the reaction SiHCl3* → SiCl3* + H* on Si-terminated CoSi2(111) precovered with 1.3 iPr-amd per nm², 1.49 nm² cell, iPr-amd: N,N'-diisopropylacetamidinate by harmonic transition-state theory on RPBE//rev-vdW-DF2 (remark: may be too fast, as any rise to the separated fragments isn't counted) -> log10 of the reactive sticking probability at 300 °C, assuming no blocking by the layer -21.1
monoclinic InGaZnO4 (IGZO) (space group P2/m), tin–zinc defect pair (Sn_{In}–Zn_{Ga}), with an ordered cation distribution, In sublattice site surrounded by 6 O at 2.19 Å on average, net spin moment 1 μB when the charge is +1 and 0 μB when it is 0 by DD-r2SCAN (remark: the carrier changes its orbital on the way; from an extrapolated curve; such barriers missed their lab check, and real ones can be far lower) -> classical hole capture barrier at charge 0 from the configuration coordinate diagram 0.00 eV
clean monoclinic HfO2(001) slab, Cl atom (bonded to Si; Cl-Si 2.16 Å) of intact adsorbed Si2Cl6, coverage = 0.95/nm2 by HSE06 ΔSCF on r2SCAN+rVV10 geometries (remark: its lab check passed, but had no case like this; the surface is metastable, as it has a lower form; at best metastable, as a reacted form is lower) -> BE(Cl 2p3/2) relative to E_vac of the surface prior to adsorption (single-line experimental calibration) 203.47 eV
NH2 on Ti5Si3(0001) with mixed Si/Ti termination, A = 1.44 nm² by rev-vdW-DF2 (remark: not checked against measurements; the surface itself rearranges; the program warned about an electronic state) -> integral formation energy per adsorbate at 12.5 nm⁻², NH3(g)/H2(g) references -0.40 eV
the reaction Al(CH3O)I* → AlI* + CH3O* on Al-terminated D023-ZrAl3(110) by rev-vdW-DF2 -> length of the breaking Al-O bond in the transition state 2.04 angstrom, transition-state imaginary-mode wavenumber with immobile slab atoms, sign dropped 49 cm⁻¹, net adsorbate charge at the transition state from Bader analysis -0.96 e, ZPE correction to Ea,fwd -0.02 eV
2H-aluminum nitride, lithium–silicon defect pair (Li_{Al}–Si_{Al}), charge 0, C1 symmetry, local vibrational mode: the 2nd highest of 2, mainly a stretch of N-Li, in a phonon gap by DFT (r2SCAN) -> fraction of the mode's kinetic energy on one N atom 1.95 Å from the defect Li atom 0.28, fractional contribution of the defect's lithium atom to the kinetic energy of the mode 0.27, squared amplitude of the normalized mass-weighted eigenvector on an Al atom close to the defect 0.08, fraction of the mode's kinetic energy on one N atom 1.97 Å from the defect Li atom 0.06, vibration angle of the defect's Li atom with respect to the c-axis 88 degrees
single PtSe2 sheet placed on a single polar sheet of CuGaP2Se6, √3×√3/1×1 supercell, twist angle 30°, polar layer strained to match, its polarization pointing away from PtSe2, which is on its Cu-free side by rev-vdW-DF2 (remark: not checked against measurements; sensitive to the choice of valence shells) -> binding energy per area between adjacent layers 19.40 meV/Å², interlayer gap Δz between the interfacial atomic planes 2.950 angstrom
Si(110) surface capped with one H per outermost atom and then modified by adding HF at an areal density of 0.8 nm⁻², recoil ejection of H from the surface, H bonded to 1 surface Si atom and 1.14 Å lower than the highest atom, initial velocity along the outward normal, 1.25 nm² supercell, T = 0 K by r2SCAN molecular dynamics (remark: this method missed its lab check on differences between elements' cohesive energies) -> threshold recoil energy 3.90 eV, threshold recoil energy divided by the unrelaxed removal energy 1.06
MFM capacitor at V = 0 (film: Pca21 Hf0.5Zr0.5O2 (001), both electrodes: IrO2 (100) with O termination), 8 cation planes thick, ordered alloy, rutile IrO2 strained to fit the film, abrupt single-domain model, polarization counted from cubic fluorite, with 1 O added for each outermost cation at its top interface, polarized toward the top interface by HSE06 band edges on the r2SCAN+rVV10 line-up (remark: this method missed its lab check; carriers spilled into the film in r2SCAN+rVV10, so barriers and fields reflect a pinned band edge, not the interface) -> conduction-band offset from the electrode Fermi level (P away from the interface) 4.16 eV, conduction-band offset from the electrode Fermi level (P toward the interface) 5.51 eV, hole barrier height for polarization directed away from the interface 1.65 eV, hole barrier height for polarization directed toward the interface 0.30 eV
an adatom of Ge on free-standing monolayer h-BN by r2SCAN+rVV10 (remark: such values missed their lab check) -> (+2/+1) double donor level above the valence band -1.82 eV, defect level ε(+2/+1) with respect to the vacuum level -7.86 eV, (+1/0) donor level above the valence band 0.67 eV, defect level ε(+1/0) with respect to the vacuum level -5.37 eV, (0/-1) acceptor level above the valence band 4.40 eV, defect level ε(0/-1) with respect to the vacuum level -1.64 eV
low-cristobalite SiO2(101) carrying 4.9 single (Q³) SiOH groups per 100 Å², reaction O-SiH2I* + O → O-SiHI* + OH (hydrogen abstraction by a radical; following O-H* + SiH2I2 → O-SiH2I* + HI; the grafted Si is bonded to one O of the surface), simulation cell of area 1.63 nm² by HSE06-D3(BJ)//r2SCAN+rVV10 (remark: not checked against measurements) -> reaction energy from separated reactants to separated products -0.67 eV
adsorbate-free GaN(10-10), ordered monolayer of the carboxylic acid C13H10O2 (R-COOH → RCOO* + H*, R = biphenyl-4-yl, H* on a surface anion), molecular coverage 2.43 nm⁻², 2 per periodic cell by r2SCAN+rVV10 on rev-vdW-DF2 geometries (remark: not checked against measurements) -> monolayer formation energy per molecule from the uncoated substrate and the vapor (negative values favorable) -4.33 eV
α-quartz germanium dioxide, aluminum–phosphorus defect pair (Al_{Ge}–P_{Ge}), charge 0, C1 symmetry, local vibrational mode: the 3rd highest of 12, mainly a stretch of O-P by DFT (r2SCAN) (remark: its lab check passed, but had no case like this) -> ω_harm 1052 cm⁻¹, ω_harm (¹⁶O→¹⁸O, one O at 1.55 Å from defect P) 1014 cm⁻¹
V_O–F complex near the a-HfO2/a-SiO2 interface, z = 2.7 Å into amorphous HfO2, with z = 0 at interface 1 by HISS (remark: one site in one model; not checked against measurements) -> F binding energy at fixed charge state q = +1 (free-atom reference, positive = bound) 6.81 eV, F binding energy at fixed charge state q = 0 (free-atom reference, positive = bound) 6.35 eV
pristine Co(0001), band of the antisymmetric Co-O stretch of O bonded to three Co and Mo (one mode per cell) at the reacting site after the step MoOCl4 → MoOCl3* + Cl*, simulation cell of 0.8 nm² by rev-vdW-DF2 (remark: such values missed their lab check in r2SCAN+rVV10; the product may have lower forms) -> harmonic vibrational wavenumber ν̃ 326 cm⁻¹
amorphous indium zinc oxide with an atomic In:Zn ratio of 5:1, In atom (bonded to 4 O and 1 H; to 5 O without the defect; 2.01 Å from the defect) at an O vacancy with one H 3.4 Å away (charge -1; as H on metal; the missing O was bonded to 3 In and 1 Zn; the metals nearest to the vacant site are In at 1.7 Å, In at 2.0 Å, In at 2.4 Å, In at 2.5 Å and Zn at 3.7 Å) by DFT (r2SCAN) (remark: not checked against measurements; a learned potential made the glass; the structure isn't a minimum in HSE06; it may ionize in a larger cell; metals trap two of the electrons, and in HSE06 such forms are almost never as stable as charge +1; without the cell's charged background, about 0.2 eV higher per unit of positive charge; with the core hole its sign may differ) -> initial-state In 1s core-level shift (CLS) from the mean In binding energy in the defect-free film 0.60 eV, In 1s binding energy shift in the initial-state approximation, relative to the same atom without the defect 0.40 eV
amorphous 1:1:2 indium-gallium-zinc oxide, Ga atom (neighbours O at 1.85, 1.86, 1.87 and 1.92 Å; nearest metal Zn at 2.81 Å; 4.06 Å from the defect) at an O vacancy with one H 4.3 Å away (charge 0; as H on metal; the missing O was bonded to 2 In and 2 Zn; the metals nearest to the vacant site are Zn at 1.9 Å, In at 2.1 Å, Zn at 2.2 Å, Zn at 2.6 Å and Zn at 3.2 Å) by DFT (r2SCAN) (remark: a learned potential made the glass; it may ionize in a larger cell; this form is never the stable one in HSE06) -> s-orbital spin population in the atom's PAW sphere 0.006 electrons, p spin population ρp inside the atom's PAW sphere 0.005 electrons, d component of the site-projected spin magnetisation (PAW sphere) 0.001 electrons
oxygen interstitial defect in a-In-Ga-O, In/Ga = 1/1, mean of the values at the individual sites by HSE06 (relaxed in HSE06) + transition-state theory with r2SCAN prefactors (remark: a learned potential made the glass; not checked against measurements; it may sooner change its charge at most sites; a lower hop is often missed) -> log₁₀(k/s⁻¹) for lowest-barrier transfer of the O–O bond to a new O pair, q = 0, 100 °C -3.9, log₁₀(k/s⁻¹) for lowest-barrier transfer of the O–O bond to a new O pair, q = 0, 250 °C 0.9, log₁₀(k/s⁻¹) for lowest-barrier transfer of the O–O bond to a new O pair, q = 0, 400 °C 3.6
amorphous gallium zinc oxide with an atomic Ga:Zn ratio of 1:1, O atom (bonded to 1 Ga and 2 Zn; 2.92 Å from the defect) at interstitial H (charge +1; as a hydroxyl; nearest metals Zn at 2.4 Å, Zn at 2.5 Å, Zn at 2.5 Å, Ga at 3.0 Å and Zn at 3.0 Å) by HSE06 on r2SCAN geometries (remark: such values missed their lab check; a learned potential made the glass) -> ¹⁷O quadrupole coupling constant (C_Q) 5.17 MHz
clean InSb(110), reaction InCH3(g) → InCH3* (adsorption of a growth species), 1.80 nm² cell by ωB97M-V//r2SCAN+rVV10 (remark: not checked against measurements) -> adsorption energy E_ads (negative if bound) -1.40 eV
sapphire (alumina), hafnium–zinc defect pair (Hf_{Al}–Zn_{Al}), defect charge -1, electron spin 1/2, point symmetry ~C1 by PBEsol on HSE06 geometries -> total aluminum spin population 0.09 electrons, total hafnium spin population 0.55 electrons, total oxygen spin population 0.35 electrons, total zinc spin population 0.01 electrons
rhombohedral Bi3SbTe6 (space group R-3m), carbon interstitial (C_{i}), ordered alloy, at the chemical-potential limit that minimizes the defect formation energy, μ_C = 0 eV referenced to the element by r2SCAN+rVV10 with HSE06 band edges (remark: a lower state may be missing; not checked against measurements) -> formation energy at the VBM for charge state +4 3.70 eV, formation energy at the VBM for charge state +3 3.85 eV, formation energy at the VBM for charge state +2 4.07 eV, formation energy at the VBM for charge state +1 4.14 eV, formation energy at the VBM for charge state 0 4.30 eV, formation energy at the VBM for charge state -1 4.74 eV
B2H6 on the clean wurtzite ZnO(10-10) surface, associative (non-dissociative) adsorption at 0.75 nm⁻² by r2SCAN+rVV10 (remark: at best metastable, as a reacted form is lower in r2SCAN+rVV10) -> shortest bond length between an H atom of the adsorbate and an Zn atom of the surface 1.99 angstrom, maximum change in B–H bond length upon adsorption 0.020 angstrom
W(110)/monoclinic HfO2(010)/W(110) with an excess of 5.6 O atoms nm⁻², added O atom (bonded to 3 W at 2.07 to 2.19 Å and 2 Hf at 2.28 to 2.78 Å; 1.3 Å outside the electrode's outer plane) at interstitial O (1.3 Å outside the electrode's outer plane) in a stack by PBEsol ΔSCF on r2SCAN geometries (remark: atoms' shifts narrowly missed their lab check; one small model of the interface; the shift's zero is unsure by a few tenths of an eV) -> O 1s CLS vs. the average BE 3–5.5 Å from the metal in defect-free m-HfO2(010) 0.22 eV, frozen-orbital (initial-state) contribution to the O 1s BE shift relative to the mean line of defect-free monoclinic HfO2(010) at 3–5.5 Å from the metal 1.00 eV, O 1s ΔBE, final-state part (ref. mean line 3–5.5 Å from the metal in defect-free m-HfO2(010)) -0.78 eV
hydroxylated monoclinic ZrO2(001) with 7.5×10¹⁴ bridging OH/cm², after adsorbing 1.9×10¹⁴ HF/cm², cell area 1.07 nm² by r2SCAN+rVV10 (remark: from a provisional projection) -> back-bond strength as mean ICOHP before modification, O–Zr bonds that stay intact at surface O bonding to 1 added H -6.25 eV, final-state average ICOHP of the unbroken back bonds to Zr of surface O atoms having 1 added H neighbours -3.79 eV
reaction Rh(EtCp)(cod)* → Rh(cod)* + (EtCp)* on Rh(211) precovered with 7.9 O per nm², 1.78 nm² cell, cod: 1,5-cyclooctadiene by optB88-vdW//rev-vdW-DF2 (remark: the same calculation in rev-vdW-DF2 missed its lab check on clean surfaces' barriers; it binds differently on the clean surface) -> coverage-induced shift of the transition-state energy from its clean-surface value, both relative to the gas phase 1.85 eV
gas-phase reaction Ti(N(CH3)2)4 + SiH3NHSiH3 → Ti(N(SiH3)2)(N(CH3)2)3 + HN(CH3)2, second reactant: a molecular model of an imide bridge; surface modeled: silicon nitride by PW6B95-D3(BJ)//ωB97X-D3(BJ) (remark: not checked against measurements; one step's saddle wasn't found in DFT) -> enthalpy change at 298 K from the separated reactants to the singlet activated complex of step 2 of 2 28.1 kJ/mol
the aqueous conversion of [In(C10H13N2O8)(H2O)] (capped trigonal prismatic, singlet, ligand bound by 2 amine N and 4 carboxyl O, protonated at carboxyl O) to [In(C10H13N2O8)(H2O)2] (capped octahedral, singlet, ligand bound by 2 amine N and 3 carboxyl O, protonated at carboxyl O), balanced by liquid water; ligand, in any protonation state: ethylenediaminetetraacetate by ωB97M-V/SMD//B3LYP-D4 with 12 explicit outer waters and a learned potential's vibrations (remark: not checked against measurements; unsure by about 10 kJ/mol) -> ΔG° at 25 °C 0.0 kJ/mol
nitrogen impurity occupying the oxygen site at a head-to-tail 90° domain wall parallel to (101) in the tetragonal phase of PbTiO3, q = -1, defect site (0.5, 0.5, 0) in the nonpolar parent cell, 89 Å² of wall per defect by LDA on r2SCAN+rVV10 geometries (remark: not checked against measurements; the periodic cell distorts the wall's potential step; uncorrected for its images' field, which can attract the wall) -> defect–domain-wall binding energy (positive = attractive) -0.003 eV, abs(E_domain 1 − E_domain 2) of the defect 0.065 eV
IrSi (space group Pnma), free-standing 1.07 nm diameter [001] nanowire, 40 atoms per repeat, as Ir20Si20 by RPBE on rescaled r2SCAN geometries -> g(EF), electronic density of states per atom at the Fermi level 0.469 states/(eV atom)
diffusion of the pair of substitutional C and a vacancy on Si sites along the (011) twin boundary in C54 TiSi2, with a the shortest axis and c the longest by DFT (r2SCAN) (remark: not checked against measurements) -> [100] migration barrier 1.26 eV, [01-1] migration barrier 1.02 eV, minimum migration barrier over directions, relative to the bulk value -0.31 eV, migration barrier in the easiest direction minus the bulk's, plus the segregation energy -0.28 eV
extra Mn atom in organosilicate glass (SiCOH) with CH2 as a quarter of its bridges, averaged over cells with only the lowest-energy site of each counted by HSE06 on r2SCAN geometries (remark: not checked against measurements; the glass is a bond-switching model) -> (+2/+1) double donor level above the valence band 2.63 eV, (+1/0) donor level above the valence band 2.91 eV